{"compound": "In2MnZnF6", "space_group": "Fm-3m", "method": "N12", "mean electron effective mass [m_e]": 0.48}
{"compound": "trigonal Mg2 Pb4 Se5 Te1", "space_group": "P-3m1", "method": "PBEsol", "remark": "doubtful: the gap is so narrow that the bands may be inverted", "mean electron effective mass [m_e]": 0.21}
{"compound": "Bi2S2Se", "space_group": "R3m", "method": "vdW-DF", "mean electron effective mass [m_e]": 0.19}
{"compound": "monoclinic F1 O2 Rb1 Se1", "space_group": "P2_1/m", "system": "+0.8% biaxial strain in the (001) plane", "method": "HSE06", "remark": "doubtful", "mean electron effective mass [m_e]": 1.19}
{"compound": "PbTaNbV2O11", "space_group": "R3m", "system": "-2% biaxial strain in the (0001) plane", "method": "PBEsol", "mean electron effective mass [m_e]": 0.84}
{"compound": "hexachlorobenzene (C6Cl6)", "system": "+0.5% biaxial strain in the (100) plane", "method": "rVV10", "mean electron effective mass [m_e]": 0.72}
{"compound": "C24H16F4I2N2", "space_group": "P-1", "system": "+1.2% uniaxial strain along [010]", "method": "MS-PBEl", "remark": "doubtful: the k-points may have missed a band edge, or a crossing of bands", "mean electron effective mass [m_e]": 7.55}
{"compound": "tetragonal Ba2 Br1 Ga1 O3", "space_group": "P4/nmm", "method": "PBEsol", "mean electron effective mass [m_e]": 0.34}
{"compound": "hexagonal Bi2 O9 Si3", "space_group": "P6_3/m", "system": "+0.75% biaxial strain in the (10-10) plane", "method": "PBEsol", "mean electron effective mass [m_e]": 0.81}
{"compound": "Mg5BeNiO8", "space_group": "Immm", "method": "r²SCAN+rVV10", "mean electron effective mass [m_e]": 0.94}
{"compound": "triclinic C30H36Br2N2O4", "space_group": "P-1", "method": "optB88-vdW", "remark": "doubtful", "mean electron effective mass [m_e]": 5.45}
{"compound": "monoclinic indium gallium aluminum telluride InGaAlTe3", "space_group": "Cm", "system": "+1.6% biaxial strain in the (001) plane", "method": "rev-vdW-DF2", "mean electron effective mass [m_e]": 0.22}
{"compound": "orthorhombic C2H3P", "space_group": "Cmc2_1", "method": "LDA", "mean electron effective mass [m_e]": 0.98}
{"compound": "monoclinic C6H8N2O3", "space_group": "C2/c", "system": "at 1.5 GPa", "method": "rVV10", "remark": "doubtful", "mean electron effective mass [m_e]": 3.51}
{"compound": "orthorhombic magnesium scandium oxide MgSc2O4", "space_group": "Cmce", "method": "mBEEF", "mean electron effective mass [m_e]": 1.26}
{"compound": "tetragonal Br2 Li4 O1", "space_group": "I4/mmm", "system": "+2% biaxial strain in the (110) plane, other dimensions held", "method": "PBEsol", "mean electron effective mass [m_e]": 0.41}
{"compound": "rhombohedral francium rubidium silver antimonide FrRb2Ag3Sb2", "space_group": "R-3m", "method": "r2SCAN", "mean electron effective mass [m_e]": 0.32}
{"compound": "tetragonal mercury(I) iodide", "space_group": "I4/mmm", "method": "LDA", "mean electron effective mass [m_e]": 0.20}
{"compound": "rhombohedral As2 Te1 Zn1", "space_group": "R3m", "method": "LDA", "mean electron effective mass [m_e]": 0.19}
{"compound": "Au2CdGeS4", "space_group": "Pmn21", "method": "LAK", "mean electron effective mass [m_e]": 0.49}
{"compound": "triclinic C22H18O2", "space_group": "P-1", "system": "at 2 GPa", "method": "rev-vdW-DF2", "remark": "doubtful", "mean electron effective mass [m_e]": 4.90}
{"compound": "Rb2NaNF6", "space_group": "Fm-3m", "method": "AK13", "mean electron effective mass [m_e]": 3.14}
{"compound": "orthorhombic lutetium(III) sulfide", "space_group": "Pnma", "method": "PBEsol", "mean electron effective mass [m_e]": 0.39}
{"compound": "monoclinic magnesium cadmium zinc sulfide Mg2CdZnS4", "space_group": "Cm", "method": "r2SCAN", "mean electron effective mass [m_e]": 0.22}
{"compound": "rhombohedral caesium hexafluorobromate", "space_group": "R-3m", "method": "rSCAN", "remark": "doubtful", "mean electron effective mass [m_e]": 2.08}
{"compound": "LaYO3", "space_group": "R-3", "system": "-1.5% biaxial strain in the (11-20) plane", "method": "HSE06", "mean electron effective mass [m_e]": 0.57}
{"compound": "beta-vanadium(V) oxide", "system": "+3% uniaxial strain along [010], other dimensions held", "method": "r²SCAN+D3(BJ)", "remark": "doubtful: the result may have an error that comes from the set-up or the analysis", "mean electron effective mass [m_e]": 1.20}
{"compound": "rhombohedral yttrium oxychloride", "method": "r²SCAN+rVV10", "mean electron effective mass [m_e]": 1.26}
{"compound": "Sb4N6Se", "space_group": "Pnnm", "method": "r2SCAN", "mean electron effective mass [m_e]": 0.29}
{"compound": "rhombohedral C1 N1 Na1 O1", "space_group": "R3m", "method": "HSE06", "mean electron effective mass [m_e]": 0.65}
{"compound": "cubic scandium mercury antimonide Sc2Hg3Sb4", "space_group": "P-43m", "method": "vdW-DF2", "mean electron effective mass [m_e]": 0.45}
{"compound": "Ag2ZnSiS4", "space_group": "Pc", "system": "+0.5% uniaxial strain along [001]", "method": "r2SCAN", "mean electron effective mass [m_e]": 0.22}